tetragonal Ga4PtRh [No. 141]
functional: DFT (r2SCAN)
lightness in the CIE L*a*b* color space: 84
CIELAB a* (+ red, − green): 10
b* (CIELAB color): 23
C*ab: 25

CaYPd4Ge2 [P-6m2]
functional: DFT (r2SCAN)
lightness in the CIE L*a*b* color space: 70
CIELAB a* (+ red, − green): 16
b* (CIELAB color): 14
C*ab: 21

orthorhombic In16Pt7Dy2 [No. 65]
functional: DFT (r2SCAN)
lightness in the CIE L*a*b* color space: 81
CIELAB a* (+ red, − green): -1
b* (CIELAB color): 1
C*ab: 2

orthorhombic Ga9Ni2Mg3 [No. 71]
functional: DFT (r2SCAN)
lightness in the CIE L*a*b* color space: 84
CIELAB a* (+ red, − green): 0.00
b* (CIELAB color): 1
C*ab: 1

monoclinic Ga2Pd8Hf [No. 12]
functional: DFT (r2SCAN)
lightness in the CIE L*a*b* color space: 78
CIELAB a* (+ red, − green): 0.00
b* (CIELAB color): 1
C*ab: 1

orthorhombic Rh4Ni3 [No. 71]
functional: DFT (r2SCAN)
lightness in the CIE L*a*b* color space: 89
CIELAB a* (+ red, − green): 1
b* (CIELAB color): 1
C*ab: 2

monoclinic BiCuPd4 [No. 12]
functional: DFT (r2SCAN)
lightness in the CIE L*a*b* color space: 81
CIELAB a* (+ red, − green): 1
b* (CIELAB color): 2
C*ab: 3

tetragonal Rh4BaGe6 [No. 121]
functional: DFT (r2SCAN)
lightness in the CIE L*a*b* color space: 77
CIELAB a* (+ red, − green): -2
b* (CIELAB color): 1
C*ab: 2

orthorhombic RhW3V4 [No. 47]
functional: DFT (r2SCAN)
lightness in the CIE L*a*b* color space: 82
CIELAB a* (+ red, − green): 3
b* (CIELAB color): 4
C*ab: 5

hexagonal Bi2Sn6Pd [No. 189]
functional: r2SCAN+rVV10
lightness in the CIE L*a*b* color space: 90
CIELAB a* (+ red, − green): 1
b* (CIELAB color): 0.00
C*ab: 1

monoclinic CuPdHf4P2 [No. 6]
functional: DFT (r2SCAN)
lightness in the CIE L*a*b* color space: 71
CIELAB a* (+ red, − green): 3
b* (CIELAB color): 2
C*ab: 4

CdI2-type rhodium ditelluride
functional: r2SCAN+rVV10
lightness in the CIE L*a*b* color space: 79
CIELAB a* (+ red, − green): -1
b* (CIELAB color): -1
C*ab: 1